## Al₄SbAs₂P (No. 111)
GFN1-xTB (tight binding) results
G_H: 22.74 GPa
VRH Young's modulus: 61.57 GPa
C11: 93.45 GPa
C12: 57.64 GPa
C13: 58.85 GPa
C33: 95.76 GPa

## GeSb₂S₄, free-standing 2D crystal
PBEsol results
remark: doubtful
electron affinity (EA): 5.85 eV

## NbP (P63/mmc)
PBEsol results
aggregate shear-wave velocity V_S: 4.169 km s⁻¹
Debye temperature from elastic constants: 553.2 K

## Au3Cd (Pm-3m)
PET-OMat-S (machine-learned potential) results
wavenumber of the lowest-lying optical phonon at the Brillouin zone centre (negative if imaginary): 62.11 cm⁻¹